Relaxed structures from a DFT study of interstitial H near the interface of pseudomorphic Ge on Si(001)

They can include metastable forms and reference structures, such as a clean host or a free molecule. Learned potentials proposed many of the starting structures, and made any amorphous part.

A periodic cell (Ge120HSi120, charge -1), relaxed in HSE06:
241
Lattice="12.174 0 0 0 12.174 0 0 0 33.8162" pbc="T T T"
Ge 7.91 0.608 0.698
Ge 11.562 1.825 0.698
Ge 3.04 3.042 0.698
Ge 6.692 4.26 0.699
Ge 10.345 5.477 0.699
Ge 1.822 6.695 0.698
Ge 5.475 7.912 0.699
Ge 9.127 9.13 0.698
Ge 0.605 10.347 0.698
Ge 4.257 11.565 0.699
Ge 12.171 -0.001 2.164
Ge 3.65 1.217 2.165
Ge 7.302 2.434 2.165
Ge 10.954 3.651 2.165
Ge 2.432 4.869 2.164
Ge 6.085 6.086 2.165
Ge 9.736 7.304 2.164
Ge 1.214 8.521 2.164
Ge 4.867 9.739 2.165
Ge 8.519 10.956 2.165
Ge 1.824 0.608 3.625
Ge 5.476 1.826 3.625
Ge 9.129 3.043 3.625
Ge 0.607 4.26 3.625
Ge 4.258 5.478 3.625
Ge 7.911 6.695 3.625
Ge 11.563 7.913 3.625
Ge 3.041 9.13 3.625
Ge 6.693 10.347 3.625
Ge 10.346 11.565 3.625
Ge 6.086 0 5.088
Ge 9.738 1.217 5.088
Ge 1.216 2.435 5.089
Ge 4.868 3.652 5.088
Ge 8.521 4.869 5.088
Ge 12.173 6.087 5.088
Ge 3.651 7.304 5.088
Ge 7.303 8.522 5.088
Ge 10.955 9.739 5.088
Ge 2.433 10.956 5.088
Ge 7.912 0.608 6.55
Ge 5.477 7.913 6.55
Ge 4.26 11.566 6.55
Ge 11.564 1.826 6.551
Ge 3.043 3.043 6.551
Ge 6.695 4.261 6.55
Ge 10.347 5.478 6.55
Ge 1.825 6.696 6.55
Ge 9.129 9.131 6.55
Ge 0.608 10.348 6.551
Ge 0 0 8.015
Ge 3.652 1.218 8.014
Ge 7.304 2.434 8.013
Ge 10.956 3.652 8.014
Ge 2.434 4.87 8.013
Ge 6.087 6.087 8.014
Ge 9.74 7.304 8.012
Ge 1.217 8.522 8.014
Ge 4.87 9.74 8.012
Ge 8.522 10.957 8.014
Ge 1.827 0.609 9.477
Ge 5.479 1.827 9.476
Ge 9.13 3.042 9.476
Ge 0.609 4.261 9.476
Ge 4.26 5.48 9.475
Ge 7.914 6.695 9.474
Ge 11.565 7.914 9.476
Ge 3.044 9.133 9.475
Ge 6.696 10.348 9.475
Ge 10.348 11.565 9.477
Ge 6.088 0 10.938
Ge 9.74 1.217 10.941
Ge 1.218 2.435 10.941
Ge 4.869 3.654 10.938
Ge 8.521 4.868 10.938
Ge 0 6.088 10.939
Ge 3.655 7.308 10.938
Ge 7.309 8.522 10.936
Ge 10.958 9.74 10.94
Ge 2.437 10.957 10.941
Ge 7.914 0.607 12.401
Ge 11.567 1.826 12.403
Ge 3.046 3.043 12.402
Ge 6.694 4.263 12.401
Ge 10.347 5.475 12.4
Ge 1.827 6.702 12.397
Ge 5.484 7.914 12.398
Ge 9.132 9.131 12.402
Ge 0.61 10.349 12.403
Ge 4.264 11.566 12.402
Ge 0.002 0 13.868
Ge 3.657 1.218 13.867
Ge 7.301 2.435 13.86
Ge 10.957 3.652 13.866
Ge 2.439 4.877 13.857
Ge 6.091 6.091 13.865
Ge 9.738 7.301 13.861
Ge 1.218 8.523 13.867
Ge 4.882 9.74 13.862
Ge 8.525 10.957 13.866
Ge 1.83 0.608 15.326
Ge 5.484 1.82 15.33
Ge 9.126 3.04 15.32
Ge 0.615 4.269 15.317
Ge 4.263 5.482 15.321
Ge 7.915 6.704 15.33
Ge 11.561 7.914 15.323
Ge 3.054 9.13 15.316
Ge 6.701 10.35 15.332
Ge 10.349 11.566 15.329
Ge 6.107 0.002 16.805
Ge 9.724 1.217 16.791
Ge 1.224 2.446 16.781
Ge 4.869 3.654 16.784
Ge 8.521 4.868 16.784
Ge -0.001 6.089 16.789
Ge 3.656 7.307 16.791
Ge 7.321 8.531 16.805
Ge 10.944 9.732 16.792
Ge 2.452 10.952 16.784
Si 7.934 0.574 18.23
Si 11.564 1.835 18.166
Si 3.05 3.039 18.194
Si 6.694 4.261 18.189
Si 10.344 5.475 18.191
Si 1.826 6.699 18.194
Si 5.483 7.92 18.194
Si 9.124 9.173 18.23
Si 0.614 10.341 18.166
Si 4.272 11.569 18.197
Si 0.036 0.012 19.482
Si 7.307 2.432 19.533
Si 10.957 3.648 19.545
Si 2.434 4.868 19.541
Si 6.087 6.088 19.544
Si 9.732 7.307 19.532
Si 1.214 8.525 19.546
Si 3.657 1.217 19.555
Si 4.886 9.746 19.553
Si 8.653 11.002 19.647
Si 1.815 0.599 20.893
Si 5.487 1.828 20.897
Si 9.112 3.065 20.896
Si 0.613 4.251 20.903
Si 4.26 5.476 20.901
Si 7.909 6.709 20.903
Si 11.559 7.885 20.895
Si 3.05 9.131 20.9
Si 6.735 10.368 20.879
Si 10.619 11.656 21.106
H 11.939 12.095 22.1
Si 9.692 1.271 22.284
Si 1.207 2.419 22.251
Si 4.866 3.648 22.257
Si 8.515 4.885 22.258
Si -0.001 6.073 22.257
Si 3.643 7.3 22.257
Si 7.287 8.535 22.252
Si 10.948 9.668 22.284
Si 2.417 10.949 22.251
Si 6.076 12.167 22.251
Si 7.882 0.617 23.619
Si 11.552 1.816 23.603
Si 3.032 3.04 23.606
Si 6.691 4.262 23.614
Si 10.345 5.475 23.62
Si 1.819 6.694 23.618
Si 5.469 7.913 23.611
Si 9.109 9.11 23.62
Si 0.59 10.345 23.602
Si 4.247 11.557 23.602
Si 3.642 1.212 24.964
Si 7.291 2.438 24.981
Si 10.962 3.647 24.972
Si 2.428 4.865 24.969
Si 6.082 6.088 24.97
Si 9.732 7.297 24.98
Si 1.219 8.528 24.971
Si 4.862 9.739 24.969
Si 8.519 10.958 24.964
Si 12.161 12.169 24.96
Si 1.811 0.604 26.321
Si 5.463 1.827 26.329
Si 9.129 3.045 26.326
Si 0.602 4.266 26.332
Si 4.254 5.477 26.326
Si 7.907 6.688 26.334
Si 11.566 7.911 26.326
Si 3.041 9.124 26.331
Si 6.693 10.347 26.321
Si 10.344 11.565 26.327
Si 9.732 1.216 27.682
Si 1.212 2.434 27.681
Si 4.859 3.652 27.688
Si 8.514 4.862 27.69
Si 12.17 6.09 27.689
Si 3.651 7.302 27.689
Si 7.299 8.521 27.683
Si 10.951 9.736 27.682
Si 2.429 10.955 27.681
Si 6.08 12.172 27.681
Si 7.907 0.608 29.039
Si 11.559 1.825 29.038
Si 3.034 3.043 29.043
Si 6.687 4.257 29.045
Si 10.343 5.476 29.042
Si 1.822 6.697 29.045
Si 5.477 7.91 29.044
Si 9.126 9.128 29.04
Si 0.604 10.347 29.038
Si 4.255 11.563 29.039
Si 12.169 -0.001 30.396
Si 3.647 1.216 30.398
Si 7.298 2.431 30.4
Si 10.952 3.65 30.398
Si 2.429 4.869 30.401
Si 6.084 6.085 30.402
Si 9.734 7.303 30.399
Si 1.214 8.524 30.4
Si 4.865 9.738 30.398
Si 8.517 10.955 30.396
Si 1.821 0.608 31.755
Si 5.473 1.824 31.758
Si 9.126 3.041 31.756
Si 0.603 4.26 31.758
Si 4.256 5.477 31.758
Si 7.91 6.694 31.759
Si 11.561 7.913 31.756
Si 3.04 9.131 31.758
Si 6.692 10.347 31.756
Si 10.343 11.564 31.755
Si 9.735 1.216 33.109
Si 1.214 2.434 33.109
Si 4.866 3.651 33.11
Si 8.519 4.868 33.111
Si 12.169 6.087 33.11
Si 3.648 7.304 33.11
Si 7.301 8.521 33.11
Si 10.953 9.739 33.109
Si 2.431 10.957 33.11
Si 6.083 12.172 33.11

A periodic cell (Ge120HSi120, charge +1), relaxed in HSE06:
241
Lattice="12.174 0 0 0 12.174 0 0 0 33.8162" pbc="T T T"
Ge 7.912 0.612 0.705
Ge 11.565 1.83 0.705
Ge 3.043 3.047 0.706
Ge 6.695 4.264 0.705
Ge 10.346 5.482 0.706
Ge 1.825 6.7 0.706
Ge 5.477 7.917 0.706
Ge 9.129 9.135 0.706
Ge 0.608 10.352 0.706
Ge 4.261 11.57 0.706
Ge -0.001 0.004 2.17
Ge 3.652 1.221 2.17
Ge 7.304 2.438 2.169
Ge 10.956 3.655 2.169
Ge 2.434 4.873 2.169
Ge 6.086 6.09 2.169
Ge 9.738 7.308 2.17
Ge 1.216 8.525 2.17
Ge 4.869 9.742 2.17
Ge 8.521 10.96 2.17
Ge 1.826 0.61 3.627
Ge 5.479 1.827 3.627
Ge 9.131 3.044 3.627
Ge 0.609 4.262 3.627
Ge 4.261 5.479 3.627
Ge 7.913 6.697 3.627
Ge 11.565 7.914 3.627
Ge 3.043 9.132 3.627
Ge 6.696 10.349 3.627
Ge 10.348 11.566 3.627
Ge 6.087 0 5.088
Ge 9.739 1.218 5.087
Ge 1.218 2.435 5.087
Ge 4.87 3.653 5.087
Ge 8.522 4.87 5.087
Ge 0 6.087 5.087
Ge 3.652 7.305 5.088
Ge 7.305 8.522 5.088
Ge 10.957 9.74 5.088
Ge 2.434 10.957 5.087
Ge 7.914 0.607 6.547
Ge 11.566 1.824 6.547
Ge 3.045 3.042 6.546
Ge 6.697 4.259 6.546
Ge 10.35 5.476 6.546
Ge 1.827 6.694 6.547
Ge 5.479 7.912 6.547
Ge 9.131 9.129 6.547
Ge 0.609 10.347 6.547
Ge 4.261 11.563 6.546
Ge 3.652 1.215 8.007
Ge 7.305 2.433 8.007
Ge 10.958 3.65 8.007
Ge 2.436 4.868 8.007
Ge 6.088 6.085 8.007
Ge 9.742 7.302 8.007
Ge 1.218 8.52 8.008
Ge 4.87 9.737 8.007
Ge 8.522 10.955 8.008
Ge 0.001 12.172 8.008
Ge 1.827 0.605 9.467
Ge 5.479 1.821 9.465
Ge 9.132 3.039 9.466
Ge 0.611 4.256 9.466
Ge 4.263 5.475 9.466
Ge 7.916 6.69 9.465
Ge 11.567 7.909 9.467
Ge 3.045 9.126 9.467
Ge 6.697 10.344 9.467
Ge 10.349 11.561 9.467
Ge 9.741 1.213 10.928
Ge 1.22 2.431 10.929
Ge 4.869 3.646 10.925
Ge 8.523 4.864 10.926
Ge 0.003 6.082 10.927
Ge 3.655 7.3 10.928
Ge 7.308 8.516 10.925
Ge 10.958 9.735 10.928
Ge 2.437 10.952 10.927
Ge 6.088 12.17 10.928
Ge 7.915 0.603 12.387
Ge 11.567 1.821 12.387
Ge 3.046 3.039 12.389
Ge 6.696 4.251 12.383
Ge 10.351 5.471 12.384
Ge 1.83 6.688 12.387
Ge 5.485 7.905 12.384
Ge 9.132 9.123 12.387
Ge 0.612 10.341 12.387
Ge 4.262 11.561 12.388
Ge 7.305 2.427 13.848
Ge 10.96 3.647 13.848
Ge 6.085 6.074 13.843
Ge 9.741 7.295 13.845
Ge 1.222 8.514 13.846
Ge 4.879 9.733 13.843
Ge 8.522 10.949 13.847
Ge 0.005 12.169 13.847
Ge 3.654 1.213 13.851
Ge 2.438 4.864 13.852
Ge 1.828 0.604 15.309
Ge 5.481 1.821 15.31
Ge 9.131 3.04 15.304
Ge 0.61 4.255 15.309
Ge 4.264 5.471 15.31
Ge 7.914 6.676 15.297
Ge 11.57 7.899 15.301
Ge 3.056 9.115 15.297
Ge 6.698 10.344 15.309
Ge 10.352 11.556 15.301
Ge 9.742 1.21 16.762
Ge 1.222 2.432 16.777
Ge 4.87 3.645 16.777
Ge 8.522 4.859 16.774
Ge 0.003 6.08 16.776
Ge 3.657 7.297 16.775
Ge 7.293 8.497 16.754
Ge 10.962 9.728 16.761
Ge 2.46 10.945 16.754
Ge 6.087 12.17 16.777
Si 9.13 9.085 18.143
Si 0.638 10.312 18.145
Si 7.92 0.614 18.172
Si 11.558 1.823 18.171
Si 3.045 3.039 18.184
Si 6.696 4.257 18.181
Si 10.349 5.465 18.177
Si 1.832 6.684 18.178
Si 5.48 7.907 18.183
Si 4.264 11.561 18.185
Si 3.651 1.215 19.537
Si 7.292 2.428 19.539
Si 10.971 3.648 19.539
Si 2.442 4.865 19.537
Si 6.085 6.082 19.538
Si 9.74 7.288 19.535
Si 1.231 8.508 19.534
Si 4.872 9.735 19.537
Si 8.473 10.908 19.474
Si 0.069 12.163 19.475
Si 10.453 11.25 20.664
Si 1.836 0.599 20.91
Si 5.468 1.836 20.902
Si 9.102 3.127 20.875
Si 0.618 4.256 20.897
Si 4.261 5.481 20.9
Si 7.903 6.717 20.894
Si 11.583 7.867 20.884
Si 3.049 9.124 20.898
Si 6.69 10.347 20.908
H 10.039 0.309 21.572
Si 6.077 0.011 22.25
Si 1.224 2.437 22.252
Si 4.864 3.66 22.262
Si 8.504 4.918 22.277
Si 0.01 6.067 22.267
Si 3.653 7.304 22.261
Si 7.295 8.528 22.263
Si 10.985 9.659 22.286
Si 2.446 10.948 22.258
Si 9.635 1.531 22.494
Si 3.042 3.048 23.623
Si 6.682 4.275 23.625
Si 10.348 5.495 23.625
Si 1.828 6.701 23.621
Si 5.472 7.919 23.623
Si 9.117 9.134 23.621
Si 0.622 10.355 23.62
Si 4.262 11.569 23.623
Si 7.845 0.619 23.683
Si 11.614 1.873 23.683
Si 3.649 1.223 24.979
Si 7.277 2.471 25.017
Si 10.957 3.696 25.017
Si 2.434 4.877 24.981
Si 6.081 6.099 24.986
Si 9.738 7.317 24.987
Si 1.218 8.526 24.983
Si 4.869 9.744 24.98
Si 8.528 10.959 24.992
Si 12.168 12.169 24.991
Si 1.826 0.615 26.339
Si 4.256 5.487 26.342
Si 7.91 6.704 26.34
Si 11.565 7.925 26.341
Si 3.043 9.139 26.339
Si 6.692 10.353 26.34
Si 5.455 1.838 26.359
Si 9.126 3.056 26.354
Si 0.619 4.284 26.359
Si 10.346 11.574 26.351
Si 6.085 0.006 27.698
Si 9.736 1.227 27.704
Si 1.215 2.442 27.698
Si 4.858 3.667 27.709
Si 8.518 4.884 27.705
Si 0 6.106 27.709
Si 3.649 7.313 27.697
Si 7.303 8.529 27.698
Si 10.956 9.745 27.703
Si 2.433 10.963 27.697
Si 7.909 0.616 29.056
Si 11.564 1.834 29.057
Si 3.036 3.052 29.061
Si 6.691 4.27 29.058
Si 10.346 5.489 29.058
Si 1.827 6.709 29.061
Si 5.476 7.92 29.053
Si 9.128 9.137 29.056
Si 0.608 10.356 29.056
Si 4.259 11.571 29.054
Si 12.172 0.007 30.412
Si 3.651 1.224 30.411
Si 7.302 2.442 30.412
Si 10.955 3.661 30.412
Si 2.429 4.879 30.414
Si 6.084 6.096 30.412
Si 9.737 7.313 30.414
Si 1.217 8.533 30.415
Si 4.867 9.745 30.41
Si 8.52 10.963 30.411
Si 1.825 0.614 31.768
Si 5.476 1.832 31.768
Si 9.129 3.049 31.767
Si 0.605 4.268 31.77
Si 4.258 5.484 31.768
Si 7.91 6.702 31.768
Si 11.564 7.92 31.769
Si 3.043 9.138 31.77
Si 6.694 10.353 31.767
Si 10.346 11.571 31.767
Si 6.086 0.005 33.119
Si 9.738 1.223 33.119
Si 1.216 2.44 33.119
Si 4.868 3.658 33.119
Si 8.52 4.875 33.119
Si 12.171 6.094 33.121
Si 3.65 7.31 33.12
Si 7.302 8.528 33.12
Si 10.955 9.745 33.12
Si 2.434 10.963 33.121

A periodic cell (Ge120HSi120, net moment 1 μB), relaxed in HSE06:
241
Lattice="12.174 0 0 0 12.174 0 0 0 33.8162" pbc="T T T"
Ge 7.911 0.608 0.702
Ge 11.563 1.825 0.702
Ge 3.041 3.043 0.702
Ge 6.694 4.26 0.702
Ge 10.346 5.478 0.702
Ge 1.823 6.696 0.702
Ge 5.476 7.912 0.701
Ge 9.128 9.13 0.701
Ge 0.606 10.348 0.701
Ge 4.258 11.565 0.702
Ge -0.001 0 2.167
Ge 3.652 1.217 2.168
Ge 7.304 2.435 2.167
Ge 10.956 3.652 2.167
Ge 2.434 4.87 2.167
Ge 6.086 6.087 2.167
Ge 9.738 7.305 2.167
Ge 1.216 8.522 2.167
Ge 4.868 9.739 2.167
Ge 8.521 10.957 2.167
Ge 1.825 0.609 3.627
Ge 5.478 1.826 3.627
Ge 9.13 3.043 3.626
Ge 0.609 4.261 3.627
Ge 4.26 5.478 3.626
Ge 7.913 6.696 3.627
Ge 11.564 7.913 3.626
Ge 3.043 9.131 3.627
Ge 6.695 10.348 3.626
Ge 10.347 11.565 3.627
Ge 6.088 0.001 5.088
Ge 9.741 1.218 5.089
Ge 1.219 2.435 5.089
Ge 4.871 3.653 5.089
Ge 8.523 4.87 5.089
Ge 0.001 6.088 5.088
Ge 3.652 7.305 5.088
Ge 7.305 8.522 5.088
Ge 10.957 9.74 5.089
Ge 2.435 10.957 5.089
Ge 7.915 0.609 6.55
Ge 6.697 4.262 6.55
Ge 10.35 5.478 6.55
Ge 5.479 7.913 6.549
Ge 9.131 9.131 6.55
Ge 4.262 11.567 6.549
Ge 11.567 1.827 6.55
Ge 3.045 3.044 6.55
Ge 1.827 6.697 6.55
Ge 0.61 10.349 6.55
Ge 0.003 0.001 8.013
Ge 3.656 1.219 8.013
Ge 7.307 2.436 8.012
Ge 10.96 3.653 8.013
Ge 2.437 4.871 8.012
Ge 6.089 6.088 8.012
Ge 9.742 7.305 8.011
Ge 1.22 8.523 8.013
Ge 4.872 9.741 8.011
Ge 8.525 10.958 8.012
Ge 1.83 0.61 9.474
Ge 5.482 1.828 9.474
Ge 9.133 3.044 9.473
Ge 0.613 4.262 9.475
Ge 4.263 5.48 9.473
Ge 7.917 6.696 9.473
Ge 11.567 7.914 9.473
Ge 3.047 9.133 9.473
Ge 6.698 10.349 9.472
Ge 10.351 11.566 9.474
Ge 6.091 0.001 10.935
Ge 9.744 1.219 10.937
Ge 1.224 2.436 10.938
Ge 4.874 3.656 10.936
Ge 8.525 4.87 10.935
Ge 0.003 6.089 10.936
Ge 3.657 7.308 10.935
Ge 7.31 8.523 10.934
Ge 10.961 9.74 10.936
Ge 2.439 10.959 10.937
Ge 7.917 0.61 12.397
Ge 11.57 1.827 12.398
Ge 3.05 3.045 12.4
Ge 6.699 4.266 12.399
Ge 10.351 5.478 12.397
Ge 1.831 6.7 12.394
Ge 5.486 7.914 12.396
Ge 9.135 9.132 12.396
Ge 0.613 10.349 12.398
Ge 4.267 11.568 12.399
Ge 0.006 0.002 13.86
Ge 3.663 1.219 13.864
Ge 7.306 2.437 13.856
Ge 10.962 3.654 13.86
Ge 2.441 4.876 13.856
Ge 6.095 6.094 13.863
Ge 9.742 7.304 13.857
Ge 1.223 8.524 13.861
Ge 4.88 9.741 13.858
Ge 8.529 10.958 13.859
Ge 1.833 0.61 15.319
Ge 5.489 1.826 15.327
Ge 9.13 3.048 15.314
Ge 0.616 4.268 15.315
Ge 4.266 5.483 15.318
Ge 7.921 6.704 15.326
Ge 11.569 7.91 15.316
Ge 3.055 9.13 15.317
Ge 6.705 10.351 15.323
Ge 10.354 11.567 15.32
Ge 9.738 1.223 16.778
Ge 1.229 2.443 16.777
Ge 4.872 3.657 16.783
Ge 8.524 4.87 16.784
Ge 0.004 6.088 16.786
Ge 3.658 7.307 16.788
Ge 7.313 8.532 16.796
Ge 10.96 9.735 16.779
Ge 2.452 10.957 16.78
Ge 6.103 12.171 16.796
Si 7.933 0.611 18.207
Si 11.566 1.842 18.168
Si 3.05 3.046 18.191
Si 6.696 4.266 18.188
Si 10.35 5.476 18.187
Si 1.83 6.697 18.191
Si 5.485 7.917 18.195
Si 9.145 9.143 18.206
Si 0.62 10.335 18.169
Si 4.272 11.569 18.195
Si 0.035 0.012 19.482
Si 3.666 1.224 19.545
Si 7.304 2.443 19.542
Si 10.959 3.653 19.545
Si 2.436 4.869 19.544
Si 6.088 6.088 19.547
Si 9.739 7.299 19.541
Si 1.224 8.522 19.545
Si 4.884 9.744 19.547
Si 8.556 10.969 19.569
Si 1.829 0.607 20.881
Si 5.485 1.832 20.903
Si 9.119 3.066 20.896
Si 0.612 4.255 20.903
Si 4.26 5.478 20.903
Si 7.911 6.703 20.905
Si 11.568 7.889 20.895
Si 3.052 9.131 20.904
Si 6.714 10.358 20.91
Si 10.489 11.613 21.01
H 11.776 12.04 21.943
Si 6.071 0.001 22.263
Si 9.691 1.265 22.285
Si 1.202 2.42 22.252
Si 4.862 3.651 22.262
Si 8.514 4.88 22.265
Si 0 6.074 22.264
Si 3.646 7.301 22.261
Si 7.292 8.522 22.264
Si 10.946 9.674 22.285
Si 2.414 10.952 22.251
Si 7.883 0.612 23.631
Si 11.543 1.834 23.619
Si 3.029 3.036 23.611
Si 6.687 4.262 23.619
Si 10.344 5.477 23.622
Si 1.822 6.692 23.621
Si 5.468 7.911 23.619
Si 9.109 9.114 23.631
Si 0.595 10.327 23.618
Si 4.241 11.561 23.612
Si 3.642 1.214 24.972
Si 7.292 2.441 24.985
Si 10.956 3.657 24.985
Si 2.429 4.863 24.973
Si 6.082 6.087 24.978
Si 9.734 7.297 24.986
Si 1.221 8.516 24.985
Si 4.861 9.739 24.973
Si 8.516 10.957 24.976
Si 12.158 12.168 24.961
Si 1.812 0.604 26.323
Si 5.465 1.826 26.335
Si 9.126 3.045 26.335
Si 0.606 4.265 26.339
Si 4.254 5.475 26.332
Si 7.906 6.69 26.339
Si 11.564 7.911 26.336
Si 3.043 9.126 26.339
Si 6.688 10.347 26.33
Si 10.343 11.564 26.333
Si 9.733 1.216 27.689
Si 1.21 2.431 27.686
Si 4.861 3.651 27.692
Si 8.514 4.866 27.696
Si 12.171 6.088 27.696
Si 3.65 7.3 27.693
Si 7.298 8.521 27.689
Si 10.951 9.738 27.689
Si 2.427 10.956 27.686
Si 6.08 12.173 27.689
Si 7.907 0.607 29.045
Si 11.559 1.825 29.046
Si 3.035 3.041 29.047
Si 6.688 4.258 29.05
Si 10.343 5.476 29.049
Si 5.475 7.91 29.049
Si 9.125 9.129 29.046
Si 0.604 10.347 29.046
Si 4.253 11.565 29.044
Si 1.823 6.696 29.05
Si 12.17 -0.001 30.403
Si 3.648 1.216 30.403
Si 7.299 2.432 30.405
Si 10.952 3.65 30.404
Si 2.429 4.868 30.404
Si 6.084 6.085 30.406
Si 9.735 7.304 30.404
Si 1.214 8.523 30.405
Si 4.864 9.739 30.402
Si 8.517 10.956 30.403
Si 1.822 0.608 31.761
Si 5.474 1.824 31.762
Si 9.126 3.042 31.761
Si 0.604 4.26 31.762
Si 4.256 5.477 31.762
Si 7.91 6.694 31.762
Si 11.561 7.913 31.761
Si 3.04 9.131 31.762
Si 6.691 10.347 31.76
Si 10.344 11.565 31.76
Si 9.736 1.216 33.114
Si 1.215 2.434 33.114
Si 4.867 3.651 33.114
Si 8.52 4.868 33.114
Si 12.171 6.087 33.114
Si 3.649 7.304 33.114
Si 7.301 8.521 33.113
Si 10.954 9.739 33.113
Si 2.432 10.957 33.114
Si 6.084 12.173 33.114
